| crystal | system | method | remark | quadrupole coupling C_Q of ⁷¹Ga [MHz] |
|---|---|---|---|---|
| amorphous form of InGaZnO4 | Ga atom (bonded to 4 O; 3.49 Å from the defect) at an O vacancy holding two H (charge 0; as two H on metals; the missing O was bonded to 2 Ga and 1 Zn; nearest metals Ga at 1.7 Å, Ga at 1.9 Å, Zn at 2.0 Å, Zn at 3.8 Å and In at 3.9 Å) | LAK on r2SCAN geometries | such values missed their lab check; a learned potential made the glass | 10.8 |